First-principles data

compound, space group, theory, result
InIBr2, C2/m, r²SCAN+rVV10 shifted to the HSE06 gap, refractive index at 589 nm (at 34° from c) 2.12; refractive index at 589 nm (along b) 2.23; refractive index at 589 nm (at 50° from a) 2.23
Sr3O2(PO4), "Cmc2_1, no. 36", DFT (r2SCAN), bulk modulus 61 GPa